crystal  space group  functional  result
Zr2AlSb2  P1  r2SCAN+rVV10  energy above competing phases 51 meV/atom; cohesive energy 4.93 eV/atom; states at Fermi level 0.38 per eV per atom
ScAl4Bi4  P2/m  r2SCAN+rVV10  energy above competing phases 44 meV/atom; cohesive energy 3.44 eV/atom; states at Fermi level 0.25 per eV per atom
Ni2InGaO5  P-1  r2SCAN+U  energy above competing phases 32 meV/atom
Pb5Ti6SnO18  P4mm  r2SCAN+rVV10  energy above competing phases 20 meV/atom
B28C3  P1  r²SCAN  energy above competing phases 23 meV/atom; cohesive energy 6.38 eV/atom
Mo6AgC  Cm  r²SCAN  energy above competing phases 67 meV/atom
MnAl3N4  Cm  r²SCAN  energy above competing phases 120 meV/atom; states at Fermi level 0.17 per eV per atom
NaRh2NbO6  P63/m  r²SCAN  energy above competing phases 40 meV/atom; cohesive energy 5.32 eV/atom